Ge(100)-(2×1), with one H on each dimer atom, etch step (*Ge)Ge(OH)3 + H2O(g) + NH3(g) → *GeH + Ge(OH)4(g) + NH3(g) (H2O breaking the last Ge-Ge back bond, with NH3 as the proton's relay; once the site has reacted with 2 H2O), 1.28 nm² cell by HSE06-D3(BJ)//r2SCAN+rVV10 (remark: r2SCAN+rVV10 missed its lab check on barriers) → activation barrier (from the adsorbed state) 1.05 eV, transition-state energy (relative to the separated reactants) 0.03 eV, overall barrier (largest rise from any state to a later one, desorption included) 1.41 eV